DFT results

Q: What does HSE06 on r²SCAN geometries give for Zn$_{2}$SnO$_{4}$ (P$_{4122}$) doped to 1.5×10²¹ cm⁻³ with Ga on the Zn sublattice (6.25% of sites) (periodic array of neutral dopants, site beside 6 O, at the undoped r2SCAN lattice, site symmetry 2, no spin-orbit coupling) (remark: not checked against measurements; another form is close in energy, and other methods may prefer it)?
A: The Fermi level relative to the conduction band minimum of the undoped host at the same electron concentration with a jellium background is 1.439 eV.